crystal  space group  theory  remark  net magnetization [μB per atom]
GeIrMnMo  F-43m, cubic  rSCAN  doubtful  0.5